compound, space group, theory, result
trigonal KTlReBr6, P-31c, r2SCAN+rVV10 shifted to the HSE06 gap, refractive index at long wavelengths 2.03; electronic permittivity 4.12; refractive index at 589 nm 2.16; birefringence at long wavelengths 0.008; birefringence at 589 nm 0.014; onset of direct absorption at 1 per μm 2.74 eV
MgNiMnF6, P-31c, r2SCAN+U shifted to the HSE06 gap, refractive index at long wavelengths 1.48; electronic permittivity 2.19; refractive index at 589 nm 1.49; birefringence at long wavelengths 0.016; birefringence at 589 nm 0.016; Abbe number 72